First-principles data

LAK on r2SCAN geometries predicts that β-Ga2O3 (C2/m) with Ce on 8.33% of the Ga sites (3.2×10²¹ cm⁻³) (periodic array of neutral dopants, site beside 6 O, at the undoped r2SCAN lattice, no spin-orbit coupling) (remark: not checked against measurements; dopant states pin the Fermi level, so the carrier count is an estimate; the valence band edge is ill-defined) has a mean energy of the lowest majority-spin Ce f level in the conduction band (above the valence band edge) of 3.98 eV, a bottom of the lowest majority-spin Ce f level in the conduction band (above the valence band edge) of 3.94 eV, a top of the lowest majority-spin Ce f level in the conduction band (above the valence band edge) of 3.99 eV, a filling of the lowest majority-spin Ce f level in the conduction band of 91 % and a share on Ce of the lowest majority-spin Ce f level in the conduction band of 97 %.
r2SCAN gives InGaZnO4 (space group R3m) doped with 3.1×10²¹ cm⁻³ Ce on 25% of the Ga sites (crystalline, separate Ga and Zn layers, periodic dopants (q = 0), undoped r2SCAN cell, w/o SOC) (remark: not checked against measurements; its carriers are neither clearly free nor bound) a mean energy of the lowest majority-spin Ce f level in the conduction band (above the valence band edge) of 2.61 eV, a bottom of the lowest majority-spin Ce f level in the conduction band (above the valence band edge) of 2.08 eV, a top of the lowest majority-spin Ce f level in the conduction band (above the valence band edge) of 2.75 eV, a filling of the lowest majority-spin Ce f level in the conduction band of 88 % and a share on Ce of the lowest majority-spin Ce f level in the conduction band of 84 %.